Computed values

- gas-phase dissociative electron attachment e⁻ + CoMe → Co⁻ + CH3: PBE0-D3(BJ)//ωB97X-D3(BJ) (remark: not checked against measurements) thermodynamic energy threshold E<sub>thr</sub> at 0 K 1.48 eV
- OH-terminated amorphous Al<sub>2</sub>O<sub>3</sub> (7.2 OH nm⁻²), reaction C3H9Si* + H2 → C3H10Si + H* at a full inhibitor layer of (diethylamino)trimethylsilane (bound by SiMe3(NEt2) + H* → SiC3H9* + C4H11N; 2.7 per nm²), 1.11 nm² cell: r²SCAN+rVV10 (remark: this method missed its lab check on layers' densities and losses; one patch of a glass that a learned potential made; the slab has a lower form) E<sub>TS</sub> − E<sub>IS</sub>, with the adsorbed state as initial state (IS) 2.19 eV, ΔE<sub>TS</sub> (vs. separated reactants) 2.14 eV, adsorbed-product state energy with respect to the isolated reactants 1.06 eV, energy of the separated products relative to the separated reactants 1.42 eV, E<sub>des</sub> of the gaseous product 0.36 eV